{"formula": "LiCa2Mg3Au6", "sg": "Cmmm", "xc": "DFT (r2SCAN)", "remark": "doubtful: the cell and its end members may not have kept one structure", "energy of mixing from CaMgAu2 and LiMgAu2 in the P4/mmm structure [meV/atom]": 17.02}